| compound | system | functional | remark | solution energy (taking up monoclinic TaON and giving off rutile TiO2) [eV per Ta] |
|---|---|---|---|---|
| free-standing (101)-oriented anatase TiO2 film (I41/amd, 6 cation layers thick) | 2 × 1 lateral supercell, no passivation, Ta_Ti ×1 and N_O ×1 per 39 Å² cell, dopants in the second cation plane | one-shot HSE06 on r2SCAN+rVV10 orbitals and geometries | not checked against measurements | 0.340 |